Calculated properties

1. F6FeRh [R-3, no. 148]: r2SCAN+U crystal density 4.67 g/cm3
2. Ca2I6Pb [P-3m1, no. 164]: r2SCAN+rVV10 net spin moment 0.00 μ_B/atom
3. Ba2LaO6Ta [Fm-3m, no. 225]: HSE calculated energy band gap 4.97 eV
4. AlCdInTe4 [I-4, no. 82]: r²SCAN mean atomic volume 34.5 Å³/atom
5. Al3Re2Si [C2, no. 5], nonmagnetic calculation: r²SCAN B0 211 GPa
6. B4Ir3Na2Pt3 [P6/mmm, no. 191]: r²SCAN ΔHf -0.36 eV atom⁻¹
7. N3WY [P212121, no. 19]: HSE calculated energy band gap 1.63 eV
8. FeMgMo2O8 [C2/c, no. 15]: r2SCAN+U ΔHf -2.12 eV atom⁻¹
9. Mn2SSe [Pmmn, no. 59]: r2SCAN+rVV10 net spin moment 0.00 μ_B/atom
10. Li2BeH4 [R-3]: DD-RSH-CAM calculated lowest direct band-to-band transition energy minus band gap in DD-RSH-CAM 0.00 eV
11. Au3C6CdKN6 [C2, no. 5]: PBEsol, on the structure from r2SCAN electronic dielectric constant calculated with PBEsol 3.39
12. La2CrMoO6 [P21/c]: r²SCAN mean atomic volume 12.5 Å³/atom
13. β-HfNBr [R-3m]: HSE net spin moment 0.00 μ_B/atom
14. Al2Cl4Li2SSe [P-1, no. 2]: r2SCAN+rVV10 net spin moment 0.00 μ_B/atom
15. LaO11Sr2Ta3 [Immm, no. 71]: PET-MAD corrected by r2SCAN, by heating in classical dynamics transition temperature Ttr for the first symmetry change of the mean structure (MD, DFT-corrected interatomic potential) 112 K
16. Os3ReY2 [P63/mmc, no. 194], nonmagnetic calculation: GGA-PBE shear modulus of elasticity 46 GPa, elastic modulus (E) 130 GPa
17. LuMg2O6Ru [P1, no. 1]: r²SCAN calculated min. direct gap 1.47 eV
18. AlBrO [Pca21, no. 29]: HSE06+D3 mean atomic volume 19.6 Å³/atom
19. AgAu2Sb3Sr3 [P63/mmc, no. 194]: r²SCAN mean atomic volume 28.4 Å³/atom
20. CoFeS4 [P21/c, no. 14]: r²SCAN crystal density 4.94 g/cm3, energy relative to competing phases 20 meV per atom, E_coh 4.00 eV atom⁻¹, N(EF) 0.25 per eV per atom
21. CLuNU [P4/mmm, no. 123]: the free ion's multiplets effective magnetic moment of the free f ion at 300 K 3.7 μB
22. MnScSi [P-62m, no. 189], nonmagnetic calculation: r²SCAN shear modulus of elasticity 86 GPa, elastic modulus (E) 216 GPa
23. BaY2ThO6 [P-3m1]: r²SCAN mean atomic volume 15.4 Å³/atom
24. FeO4Rb2Ti [Fddd, no. 70]: r2SCAN+U ΔHf -2.14 eV atom⁻¹